Task: estimate the r²SCAN result for Ta<sub>2</sub>VC<sub>3</sub> (C2/m, No. 12).
Answer: elongation of the equilibrium morphology 1.03, Wulff shape flatness 1, area-averaged γ of the equilibrium crystal shape (ECS) 1.588 J m⁻², nanoparticle formation energy (size 5 nm) -0.460 eV atom⁻¹ and sphericity of the equilibrium crystal shape 0.81